Simulation summary

compound & symmetry & system & theory & result \\
\hline
MnFeCo2 & P2/m & - & DFT (LDA) & mean density of states in a window of roughly ±0.2 eV centred on E$_F$ 1.027 states/eV per atom; average v$_F$ 2.662 10⁵ m/s; spin polarisation of the electronic states near the Fermi level -4.07 %; maximum local spin moment 2.650 μB \\
ordered HgSe$_{0.5}$Te$_{0.5}$ & R-3m & P = 1.5 GPa & DFT-PBEsol & mean density of states in a window of roughly ±0.2 eV centred on E$_F$ 0.578 states/eV per atom; average v$_F$ 6.628 10⁵ m/s \\
Hf$_2$ZrCN$_2$ & P-3m1 & under uniaxial strain of +3% in the [0001] direction, other dimensions fixed & DFT-PBEsol & mean density of states in a window of roughly ±0.2 eV centred on E$_F$ 0.273 states/eV per atom; strain energy per atom 15.06 meV/atom; σ (uniaxial, tension positive) 13.49 GPa \\
Ag6CSe & P-6m2 & at 12 GPa & DFT-PBE & mean density of states in a window of roughly ±0.2 eV centred on E$_F$ 0.257 states/eV per atom \\
vanadium titanium carbide VTiC$_2$ & P-6m2 & - & DFT-r2SCAN & mean density of states in a window of roughly ±0.2 eV centred on E$_F$ 0.351 states/eV per atom; average v$_F$ 4.415 10⁵ m/s \\
ZrTiC2 & P2/m & - & DFT-PBEsol & mean density of states in a window of roughly ±0.2 eV centred on E$_F$ 0.264 states/eV per atom; average v$_F$ 4.559 10⁵ m/s; Drude plasma energy ħω_p averaged over directions 4.101 eV; (ρλ)_avg over directions 17.63 10⁻¹⁶ Ω m² \\
CoAl4 & Ccce & - & DFT-PBE & mean density of states in a window of roughly ±0.2 eV centred on E$_F$ 0.687 states/eV per atom \\
InGaAsSb & R3m & +2% uniaxial strain parallel to [0001] & DFT-PBEsol & mean density of states in a window of roughly ±0.2 eV centred on E$_F$ 0.131 states/eV per atom; strain energy per atom 2.935 meV/atom; σ (uniaxial, tension positive) 1.649 GPa \\
calcium lanthanum niobium oxide Ca$_2$LaNbO$_6$ & P4/mmm & - & DFT-PBE & mean density of states in a window of roughly ±0.2 eV centred on E$_F$ 0.179 states/eV per atom \\
Si$_3$CGe$_2$ & P3m1 & P = 8 GPa & DFT-PBEsol & mean density of states in a window of roughly ±0.2 eV centred on E$_F$ 0.199 states/eV per atom \\
intermetallic Fe$_4$Co$_3$Pt & P4/mmm & keeping the Fe$_4$Co$_3$Ni lattice & AM05 & mean density of states in a window of roughly ±0.2 eV centred on E$_F$ 1.009 states/eV per atom; spin polarisation of the electronic states near the Fermi level -71.42 %; maximum local spin moment 2.669 μB \\
intermetallic Ni$_3$Cu$_3$Sn$_2$ & R-3m & - & DFT-PBEsol & mean density of states in a window of roughly ±0.2 eV centred on E$_F$ 0.413 states/eV per atom \\